Computed values

a-Al<sub>2</sub>O<sub>3</sub> surface, no adsorbates, ligand transfer O* + CCl4 → O-CCl3* + Cl*, which hands Cl to a top Al atom (originally bonded to 3 O), surface area of 1.11 nm² per cell
functional: r2SCAN+rVV10
remark: one patch of a glass that a learned potential made
new Cl–Al bond length in the product: 2.12 Å
new C–O bond length in the product: 1.34 Å